Simulation summary

a (110) superlattice of perovskite SrTiO3 and SrZrO3, 1 and 1 cation planes in turn, stress-free by r²SCAN+rVV10 (remark: not checked against measurements) => formation energy relative to 0.5 perovskite SrTiO3 + 0.5 perovskite SrZrO3 99.4 meV per formula unit